{"formula": "Sb2SeTe2", "sg": "P-1", "case": "arsenic-on-selenium substitution (6-fold site), on 1 of 6 sublattice sites", "xc": "r2SCAN+D3(BJ)", "substitution energy [eV]": 1.00}
{"formula": "Ti10Al3Sb3", "sg": "P-62m", "case": "Sn substituting for Sb, 1 in 6", "xc": "r²SCAN", "substitution energy [eV]": 0.59}
{"formula": "Rh3Ni2CuAl6", "sg": "C2/m", "case": "Pd substituting for Rh (site 1 of 2), 1 in 9", "xc": "r²SCAN", "substitution energy [eV]": 0.54}
{"formula": "Ag5In3", "sg": "P3m1", "case": "Ni substituting for Ag (site 3 of 5), 1 in 20", "xc": "r²SCAN", "substitution energy [eV]": 1.16}
{"formula": "MoAl5", "sg": "C2/c", "case": "Sn substituting for Mo, 1 in 6", "xc": "r²SCAN", "substitution energy [eV]": 4.39}
{"formula": "fluorite-type CoSi2", "sg": "Fm-3m", "case": "Na substituting for Si, 1 in 16", "xc": "MACE-MPA-0 (machine-learned potential)", "substitution energy [eV]": 2.94}
{"formula": "Pt7CaSr2Si2", "sg": "C2/m", "case": "barium-on-strontium substitution, on 1 of 6 sublattice sites", "xc": "r²SCAN", "substitution energy [eV]": 0.35}
{"formula": "K2As3", "sg": "Fmmm", "case": "Ba substituting for K (8-fold site), 1 in 12", "xc": "r2SCAN+D3(BJ)", "substitution energy [eV]": -0.74}
{"formula": "TiTa2AlC2", "sg": "P63/mmc", "case": "Si substituting for Al, 1 in 8", "xc": "PET-MAD-S 1.6 (machine-learned potential)", "substitution energy [eV]": 0.10}
{"formula": "LaMgNO", "sg": "Pmc21", "case": "gold-on-magnesium substitution, on 1 of 8 sublattice sites", "xc": "PBEsol", "remark": "doubtful", "substitution energy [eV]": 2.99}
{"formula": "Sn2Pb2S3Se", "sg": "Pm", "case": "germanium-on-tin substitution (next to 4 S and 2 Se), on 1 of 8 sublattice sites", "xc": "MACE-MPA-0 (machine-learned potential)", "substitution energy [eV]": 0.47}
{"formula": "Sn3Ge3Se4Te2", "sg": "Cm", "case": "bismuth-on-tellurium substitution (next to 4 Ge and 2 Sn), on 1 of 6 sublattice sites", "xc": "PET-MAD-S 1.6 (machine-learned potential)", "substitution energy [eV]": 0.99}
{"formula": "Bi2Pd2Sr", "sg": "P-1", "case": "antimony-on-bismuth substitution (5-fold site), on 1 of 12 sublattice sites", "xc": "vdW-DF3-opt2", "remark": "doubtful: it includes the strain energy of another functional's geometry", "substitution energy [eV]": -0.51}
{"formula": "AlBi2ScO6", "sg": "P21/c", "case": "cadmium-on-bismuth substitution, on 1 of 8 sublattice sites", "xc": "MACE-MPA-0 (machine-learned potential)", "substitution energy [eV]": 0.39}
{"formula": "BaTiPt", "sg": "P4/nmm", "case": "Au substituting for Pt, 1 in 8", "xc": "LDA", "remark": "doubtful: it includes the strain energy of another functional's geometry", "substitution energy [eV]": 1.03}
{"formula": "Al3N2P", "sg": "I-4m2", "case": "germanium-on-phosphorus substitution, on 1 of 9 sublattice sites", "xc": "r²SCAN", "substitution energy [eV]": 2.52}
{"formula": "Zn2Cd2S3Se", "sg": "R3m", "case": "antimony-on-cadmium substitution (site 1 of 2), on 1 of 8 sublattice sites", "xc": "TM", "remark": "doubtful: it includes the strain energy of another functional's geometry", "substitution energy [eV]": 2.71}
{"formula": "RhSbS3", "case": "nickel-on-rhodium substitution in a sheet, on 1 of 8 sublattice sites", "xc": "LDA", "remark": "doubtful: it includes the strain energy of another functional's geometry", "substitution energy [eV]": 0.87}
{"formula": "Al2GaP2Sb", "sg": "Imm2", "case": "bismuth-on-antimony substitution, on 1 of 5 sublattice sites", "xc": "LDA", "remark": "doubtful: it includes the strain energy of another functional's geometry", "substitution energy [eV]": 0.55}
{"formula": "MgNi2P2", "sg": "I4/mmm", "case": "Co substituting for Ni, 1 in 10", "xc": "r2SCAN+rVV10", "substitution energy [eV]": 0.19}
{"formula": "Zn3Al", "sg": "I4/mmm", "case": "Ge substituting for Al, 1 in 8", "xc": "HSE06", "substitution energy [eV]": 0.37}
{"formula": "cinnabar (HgS)", "sg": "P3221", "case": "Pb substituting for Hg, 1 in 12", "xc": "SevenNet-l3i5 (machine-learned potential)", "remark": "doubtful: it includes the strain energy of another functional's geometry", "substitution energy [eV]": -0.42}
{"formula": "Ti2VAu", "sg": "P4/mmm", "case": "Pt substituting for Au, 1 in 8", "xc": "HSE06", "substitution energy [eV]": -1.36}
{"formula": "ZnSnMg2O4", "sg": "Pmm2", "case": "aluminum-on-zinc substitution, on 1 of 4 sublattice sites", "xc": "mBEEF", "remark": "doubtful: it includes the strain energy of another functional's geometry", "substitution energy [eV]": -1.96}
{"formula": "PdPt2RhSc4", "sg": "R-3m", "case": "nickel-on-platinum substitution, on 1 of 8 sublattice sites", "xc": "r²SCAN", "substitution energy [eV]": 1.80}
{"formula": "SnMn3C", "sg": "Pm-3m", "case": "germanium-on-carbon substitution, on 1 of 8 sublattice sites", "xc": "LDA", "remark": "doubtful: it includes the strain energy of another functional's geometry", "substitution energy [eV]": 3.58}
{"formula": "tetragonal InTe", "case": "lutetium-on-indium substitution (10-fold site), on 1 of 16 sublattice sites", "xc": "r2SCAN+SOC", "remark": "doubtful: the cell's symmetry or starting geometry may have kept it from a lower structure", "substitution energy [eV]": -0.86}
{"formula": "Nb5Si3", "sg": "P63/mcm", "case": "gallium-on-silicon substitution, on 1 of 12 sublattice sites", "xc": "PET-OMAD-S (machine-learned potential)", "substitution energy [eV]": 0.93}
{"formula": "γ-MoNa2O4", "case": "vanadium-on-molybdenum substitution, on 1 of 4 sublattice sites", "xc": "r²SCAN", "substitution energy [eV]": 1.11}
{"formula": "In2Cu3Pd3", "sg": "Pmmm", "case": "silver-on-palladium substitution (site 2 of 3), on 1 of 12 sublattice sites", "xc": "PBEsol", "substitution energy [eV]": 1.12}
{"formula": "2H-TaS2", "sg": "P63/mmc", "case": "iodine-on-sulfur substitution, on 1 of 16 sublattice sites", "xc": "r²SCAN", "remark": "doubtful: it includes the strain energy of another functional's geometry", "substitution energy [eV]": 0.38}
{"formula": "hexagonal ZrO", "case": "rhodium-on-zirconium substitution (6-fold site), on 1 of 18 sublattice sites", "xc": "r²SCAN", "substitution energy [eV]": 5.17}